compound & symmetry & measured & functional & result \\
\hline
Ga2PAs & P-4m2 & GaP0.5As0.5 (alloy, F-43m): smallest direct gap 2.04 eV (polycrystal, 1e+17 carriers per cm³, 300 K, electroreflectance) & r²SCAN0 & computed min. direct gap 2.666 eV \\
Ta3V3Ga5 intermetallic & P6_3/mmc & - & GGA-PBE & magnetic moment per atom 0.00 μB per atom \\